Computed values

formula, symmetry, case, theory, remark, result, expt.
Gd8Si4O19 (100) surface, No. 4, -, r²SCAN, -, ionization potential 3.63 eV, -
CoCuAl2, No. 225, -, r²SCAN, -, formation energy -0.34 eV per atom, -
CsAlTe2, No. 122, -, evGW0, -, computed band gap 3.83 eV, -
antiperovskite La3InO, No. 221, -, r2SCAN+rVV10, -, D_calc 7.01 g/cm3; formation energy ΔE_cp relative to the most competing phases -75 meV/atom; atomization energy per atom 5.26 eV per atom; DOS at the Fermi level 0.52 per eV per atom, -
orthorhombic bismuth(III) selenide, No. 62, -, r2SCAN+rVV10, -, modulus of rigidity 14 GPa; Young's modulus of elasticity 37 GPa, "Bi2Se3 (R-3m): Young's modulus 110.2 GPa (Se-deficient, Bi-rich, c-axis-oriented film on InP(111), nanoindentation)"
ZnAl6As4Se4, No. 216, -, r2SCAN+rVV10, -, formation energy -0.75 eV per atom, -
InClF2, C2221, -, HSE, -, computed band gap 4.17 eV, -
ordered Cd0.5Zn0.5SiN2, No. 7, -, HSE, -, magnetic moment 0.00 μ_B/atom, -
ordered Ni4In1.5Ga0.5N (001) surface, No. 11, -, r²SCAN, "on (001), nearest to Ni", ΔE‡_diss from CO2(g) (r²SCAN) 0.42 eV, -
CuAu-ordered copper indium sulfide, -, -, r²SCAN, -, D_calc 4.74 g/cm3; formation energy ΔE_cp relative to the most competing phases -42 meV/atom; atomization energy per atom 3.69 eV per atom, "CuInS2 (chalcopyrite, I-42d): density 4.75 g/cm³"
InV3O8, No. 11, -, r²SCAN, -, average volume per atom 13.6 A^3/atom, -
PbAs2O6, P-31m, -, r²SCAN, -, formation energy -1.39 eV per atom, -
CaBe2As2, No. 164, -, r2SCAN+rVV10, -, D_calc 3.95 g/cm3; formation energy ΔE_cp relative to the most competing phases -107 meV/atom; atomization energy per atom 3.99 eV per atom, -
Gd3As5O12, No. 217, -, r²SCAN, the magnetic order is undecided, largest atomic magnetic moment 6.85 μB; μ_0M 0.27 T; energy gain of the FM state over the most stable alternative spin configuration -1 meV per magnetic atom, -
zinc blende ZnPo, -, Vac_Zn^0, r2SCAN+rVV10, -, M_tot(with vacancy) − M_tot(pristine) 0.00 μB, -
Sc2GeSe4, No. 227, -, "the study of doping limits (r2SCAN+rVV10, against HSE06's band edges)", -, depth of the n-type pinning level below the bottom of the conduction band 1.10 eV; p-type Fermi-level pinning energy above the valence-band maximum -0.35 eV, -